Simulation summary

We ran MACE-MPA-0 (machine-learned potential) on Li1 S1 Tl1 [P3m1] and found that its volume is 24.8 Å³/atom.
We ran MACE-MPA-0 (machine-learned potential) on VWSi2C4 [P3m1] (on the lattice of NbWSi2C4) and found that its lowest optical phonon at the zone centre (negative if imaginary) is 48.71 cm⁻¹.
We ran HSE03 on Ag3 Cu1 Ti2 [P-6m2] and found that its calculated band gap is 0.00 eV.
When Cs1 Ir1 Te2 [R-3m] (under uniaxial strain of +1.5% in the [0001] direction) is calculated with DD-r2SCANH, the calculated smallest direct gap is 1.681 eV.
When Cd1 Hg1 Mg1 Se3 [P-4m2] is calculated with PET-OMAD-S (machine-learned potential), the bulk modulus is 48 GPa.
When NbVW2 [Fm-3m] is calculated with MACE-MPA-0 (machine-learned potential), the volume is 15.9 Å³/atom.
We ran DFT (r2SCAN) on Cu1 Ga1 Rh1 Ti1 [F-43m] ((111) in-plane biaxial strain of +1.2%) (remark: without LO-TO splitting) and found that its highest zone-center phonon is 241 cm-1.
When Mo1 Nb1 [Fd-3m] (in the unit cell of VMo) is calculated with LAK, the density of states within about 0.2 eV of the Fermi level is 0.552 states/eV per atom and the mean Fermi velocity is 8.858 10⁵ m/s.
We ran hybrid DFT (HSE06) on TaPdSi [P-62m] and found that its density of states within about 0.2 eV of the Fermi level is 0.634 states/eV per atom.
When ordered NaCaAs$_{0.25}$P$_{0.75}$ [P-43m] is calculated with DFT (PBEsol), the electron effective mass is 0.54 m_e.
We ran r2SCAN+D3(BJ) on Ge1 Sb1 Se3 [R-3] and found that its formation energy is -0.28 eV/atom.
We ran DFT (PBEsol) on N1 Sc2 [P6$_{3}$mc] and found that its elastic constant C33 is 193.0 GPa, its elastic constant C44 is 28.06 GPa, its Drude plasma energy (mean over directions) is 2.977 eV, its Drude plasma energy (in the basal plane) is 3.293 eV, its Drude plasma energy (along c) is 2.213 eV and its resistivity times mean free path, ρλ (mean over directions) is 15.07 10⁻¹⁶ Ω m².